First-principles data

Task: estimate the GAM result for tetragonal lanthanum iridium nickel antimonide La2IrNi4Sb3 (P-4m2).
Answer: density of states within about 0.4 eV of the Fermi level 0.931 states/eV per atom

Q: What does HSEsol give for monoclinic lithium tantalum nitride Li2Ta3N5 (C2/m)?
A: The density of states within about 0.4 eV of the Fermi level is 0.119 states/eV per atom.

Task: estimate the HSE result for a tin atom occupying a thallium lattice site (Sn(Tl)) in cubic intermetallic Li3Tl (Fm-3m) (1 in 8).
Answer: density of states within about 0.4 eV of the Fermi level 0.335 states/eV per atom

Task: estimate the GGA-PBEsol result for a cadmium atom occupying a gallium lattice site (Cd(Ga)) (site 2 of 3) in orthorhombic intermetallic Ca2PtPd3Ga4 (C222) (1 in 12).
Answer: density of states within about 0.4 eV of the Fermi level 0.445 states/eV per atom

Task: estimate the LDA result for orthorhombic calcium iridium platinum silicide Ca2Ir3PtSi4 (C222).
Answer: density of states within about 0.4 eV of the Fermi level 0.477 states/eV per atom

Q: What does GGA-PBEsol give for a zirconium atom occupying a hafnium lattice site (Zr(Hf)) in hexagonal HfTiAsP (P-6m2) (1 in 8)?
A: The density of states within about 0.4 eV of the Fermi level is 0.330 states/eV per atom.

Task: estimate the optB88-vdW result for neutral antisite copper on the palladium sublattice (Cu(Pd)) in tetragonal intermetallic PdCuAl2 (P4/mmm) (32-atom cell).
Answer: density of states within about 0.4 eV of the Fermi level 0.209 states/eV per atom

Task: estimate the LDA result for monoclinic thallium indium telluride TlIn7Te4 (Cm).
Answer: density of states within about 0.4 eV of the Fermi level 0.305 states/eV per atom

Q: What does LAK give for Li substituting for Al in theta-Al2Cu (I4/mcm) (25% Li)?
A: The density of states within about 0.4 eV of the Fermi level is 0.272 states/eV per atom.

Task: estimate the r²SCAN result for As substituting for Ge (next to 1 Ge and 3 Sn) in Sn5Ge7 (P3) (1 in 21).
Answer: density of states within about 0.4 eV of the Fermi level 0.182 states/eV per atom

Task: estimate the r²SCAN result for orthorhombic intermetallic Nb5VMoMn (Amm2).
Answer: density of states within about 0.4 eV of the Fermi level 0.945 states/eV per atom and energy of mixing from Nb6MoMn and V6MoMn in the Cmmm structure 18.54 meV/atom

Q: What does r²SCAN+rVV10 give for hexagonal titanium silicide Ti2Si3 (P6_3/mmc)?
A: The density of states within about 0.4 eV of the Fermi level is 0.483 states/eV per atom.

Q: What does optB86b-vdW give for Mo substituting for Hf in Hf2NiAl3 (P63/mmc) (1 in 12)?
A: The density of states within about 0.4 eV of the Fermi level is 0.784 states/eV per atom.

Q: What does MS0 give for tetragonal yttrium copper phosphide YCu2P2 (P4/nmm)?
A: The density of states within about 0.4 eV of the Fermi level is 0.230 states/eV per atom.

Task: estimate the PBEsol+SOC result for Ir2CoNi (I4/mmm).
Answer: density of states within about 0.4 eV of the Fermi level 1.424 states/eV per atom, largest spin moment on one atom 0.670 μB and largest orbital moment on one atom, in size 0.052 μB

Task: estimate the HSE result for a neutral Ni-on-Ge antisite in Ni3Ge (P63/mmc) (24-atom cell).
Answer: density of states within about 0.4 eV of the Fermi level 0.344 states/eV per atom, spin polarisation near the Fermi level -22.25 % and largest spin moment on one atom 1.007 μB

Q: What does GGA-PBEsol give for Ga substituting for Co in fluorite-type CoSi2 (Fm-3m) (1 in 8)?
A: The density of states within about 0.4 eV of the Fermi level is 0.241 states/eV per atom.

Q: What does rVV10 give for a neutral sulfur vacancy (V(S)) (site 1 of 3) in trigonal TaSnS3Se (P3m1) (24-atom cell)?
A: The density of states within about 0.4 eV of the Fermi level is 0.311 states/eV per atom.

Task: estimate the optB88-vdW result for a neutral carbon interstitial defect (C(i)) in monoclinic intermetallic MgAu6Zn5 (C2/m) (24-atom cell).
Answer: density of states within about 0.4 eV of the Fermi level 0.272 states/eV per atom

Q: What does MS2 give for trigonal copper zinc oxide CuZnO2 (P3m1)?
A: The density of states within about 0.4 eV of the Fermi level is 0.732 states/eV per atom.

Task: estimate the rev-vdW-DF2 result for a gold atom occupying a platinum lattice site (Au(Pt)) in monoclinic platinum nickel germanide PtNiGe2 (P2_1/m) (25% Au).
Answer: density of states within about 0.4 eV of the Fermi level 0.374 states/eV per atom

Q: What does r²SCAN give for a neutral carbon vacancy (V(C)) (next to 2 Nb, 3 Ta and 1 Ti) in triclinic tantalum niobium titanium carbide Ta3Nb2TiC6 (P-1) (24-atom cell)?
A: The density of states within about 0.4 eV of the Fermi level is 0.314 states/eV per atom.

Task: estimate the vdW-DF2 result for neutral antisite scandium on the nickel sublattice (Sc(Ni)) in tetragonal scandium nickel phosphide ScNi2P2 (I4/mmm) (25-atom cell).
Answer: density of states within about 0.4 eV of the Fermi level 0.422 states/eV per atom

Task: estimate the GGA-PBEsol result for a manganese atom occupying an iron lattice site (Mn(Fe)) in filled skutterudite EuFe4P12 (1 in 8).
Answer: density of states within about 0.4 eV of the Fermi level 0.676 states/eV per atom, spin polarisation near the Fermi level 24.55 %, net spin moment of the cell 14.46 μB and largest spin moment on one atom 6.527 μB

Task: estimate the r²SCAN+SOC result for Pt substituting for Pd (12-fold site) in SrPd3Si (C2/m) (1 in 18).
Answer: density of states within about 0.4 eV of the Fermi level 0.376 states/eV per atom

Q: What does HSE give for tetragonal barium yttrium boride BaYB12 (P4/mmm)?
A: The density of states within about 0.4 eV of the Fermi level is 0.062 states/eV per atom.

Task: estimate the r²SCAN result for a lithium atom occupying a gold lattice site (Li(Au)) in tetragonal intermetallic MgAu2Sn (P4/mmm) (1 in 16).
Answer: density of states within about 0.4 eV of the Fermi level 0.324 states/eV per atom

Q: What does vdW-DF3-opt2 give for a neutral lithium interstitial defect (Li(i)) in rhombohedral ordered Sn0.1Si0.4Ge0.5 (R3m) (30-atom cell) (remark: doubtful)?
A: The density of states within about 0.4 eV of the Fermi level is 0.204 states/eV per atom.

Q: What does r²SCAN give for Ta4WRu3 (I4/mmm)?
A: The density of states within about 0.4 eV of the Fermi level is 0.813 states/eV per atom.

Task: estimate the GGA-PBEsol result for a neutral nickel vacancy (V(Ni)) in tetragonal zirconium niobium nickel germanide ZrNbNi2Ge4 (P4mm) (32-atom cell).
Answer: density of states within about 0.4 eV of the Fermi level 0.569 states/eV per atom, net spin moment of the cell 0.000 μB and largest spin moment on one atom 0.000 μB

Q: What does BEEF-vdW give for a neutral palladium vacancy (V(Pd)) (site 5 of 7) in orthorhombic intermetallic Pd14CuBi (Amm2) (32-atom cell)?
A: The density of states within about 0.4 eV of the Fermi level is 1.339 states/eV per atom.

Q: What does LDA give for a nickel atom occupying a titanium lattice site (Ni(Ti)) in trigonal titanium silicide TiSi2 (P3_212) (1 in 9)?
A: The density of states within about 0.4 eV of the Fermi level is 0.411 states/eV per atom.